DFT results

| crystal | symmetry | method | avg. Bader vol. (Bi) [Å3] | avg. Bader vol. (Mo) [Å3] | avg. Bader vol. (O) [Å3] | avg. Bader vol. (Cl) [Å3] |
|---|---|---|---|---|---|---|
| BiMoO4Cl | C2/m | r2SCAN | 17.8 | 11.1 | 17.0 | 31.6 |